When PtGe on CdTe(110) is calculated with r2SCAN with HSE06 band edges (remark: this method failed a lab check: a barrier's change between two contacts on one III–V crystal; this method failed a lab check: a barrier's change between two nitrides or other such compounds on Si or Ge), the E$_{c}$ − E$_{F}$ at the interface is 0.35 eV and the E$_{F}$ − E$_{v}$ at the interface is 0.89 eV. When YRh on β-Ga2O3(001) is calculated with r2SCAN with HSE06 band edges (remark: this method failed its lab check), the E$_{c}$ − E$_{F}$ at the interface is -0.08 eV and the E$_{F}$ − E$_{v}$ at the interface is 4.27 eV. When a LaZn/InAlAs$_{2}$ (001) Schottky contact is calculated with r2SCAN with HSE06 band edges (remark: this method failed its lab check), the E$_{c}$ − E$_{F}$ at the interface is 0.18 eV and the E$_{F}$ − E$_{v}$ at the interface is 1.18 eV. When BePd on ZnO(10-10) is calculated with r2SCAN with HSE06 band edges (remark: this method failed its lab check), the E$_{c}$ − E$_{F}$ at the interface is -0.53 eV and the E$_{F}$ − E$_{v}$ at the interface is 3.03 eV. We ran r2SCAN with HSE06 band edges on a MgRh/GaSb (001) Schottky contact (remark: this method failed its lab check) and found that its E$_{c}$ − E$_{F}$ at the interface is 0.37 eV and its E$_{F}$ − E$_{v}$ at the interface is 0.16 eV. We ran r2SCAN+rVV10 with HSE06 band edges on P4/mmm FePd(100) on F-43m BAs(110) (remark: this method failed a lab check: a barrier's change between two metals on one substrate) and found that its E$_{c}$ − E$_{F}$ at the interface is 1.19 eV and its E$_{F}$ − E$_{v}$ at the interface is 0.57 eV. We ran r2SCAN with HSE06 band edges on WB2 on diamond(110) (remark: this method failed its lab check) and found that its E$_{c}$ − E$_{F}$ at the interface is 4.30 eV and its E$_{F}$ − E$_{v}$ at the interface is 0.99 eV. We ran r2SCAN with HSE06 band edges on a WB/SiGe (001) Schottky contact (remark: this method failed its lab check) and found that its E$_{c}$ − E$_{F}$ at the interface is 0.77 eV and its E$_{F}$ − E$_{v}$ at the interface is 0.27 eV.